First-principles data

r2SCAN gives rock-salt HfN [Fm-3m] (+1.8% shear strain between [001] and [110]) a DOS near EF (about ±0.2 eV) of 0.295 states/eV per atom, an average electron speed at the Fermi level of 11.12 10⁵ m/s, a ΔE vs. the undeformed cell of 1.583 meV/atom and a shear stress σs of 2.396 GPa.
Experimentally, MnAl (τ, P4/mmm) has an ordered moment of 1.94 μB (for Mn). r2SCAN gives cubic MnAl [Pm-3m, #221] a DOS near EF (about ±0.2 eV) of 0.513 states/eV per atom, an average electron speed at the Fermi level of 5.590 10⁵ m/s, a spin polarization near EF of -38.59 % and a largest local spin magnetic moment μ_spin of 3.327 Bohr magnetons.